Compound  Symmetry  Case  Theory  Result
ZnAl2SiN4  Pm  -  HSE06 hybrid DFT  mean bond length between the Si site and its 4 nearest neighbours 1.774 Å
delta-AuSn  P6_3/mmc  uniaxial strain ∥ [1-100]: +2%  DFT (PBEsol)  softest optical mode frequency at q = 0 (negative if unstable) 52.05 cm^-1